GaNbO4 (Pnc2); PBEsol; static dielectric constant 26.2
cubic HfIrLiSi (No. 216); PBEsol; static dielectric constant 26.2